Computed values

crystal  case  functional  remark  effective coordination number averaged over Gd sites  ⟨d_bond⟩ of Gd [Å]  average Bader effective charge of Gd [e]  distance between the two closest Gd atoms [Å]  minimum distance between Gd and the oxygen vacancy [Å]  mean Δ(bond vector) far from dopants [Å]
M-phase (P21/c) ZrO2 (-111) film with 6 layers of metal ions and vacuum on both sides  bare, defects per 44 Å²: 2 Gd on Zr and 1 V_O, dopant position: cation layer 2 (surface = 1)  r2SCAN+rVV10  not checked against measurements  7.1  2.329  2.12  3.72  3.48  0.08